DFT results

Calculations on B at the Σ11 (332)[1-10] symmetric tilt grain boundary in bcc W (interstitial, 1.06 solute atoms per nm²) with PBEsol + Landauer transport (remark: the same calculation in r2SCAN missed its lab check on pure metals' clean boundaries; the functionals differ widely on the added resistance; may not be converged) yield a solute-induced increase in specific grain boundary resistance of -0.040 fΩ m², a RA product of 1.50 fΩ m², an average electron reflection coefficient of 58.0 % and an areal Landauer conductance of 0.3880 ×10¹⁵ S/m².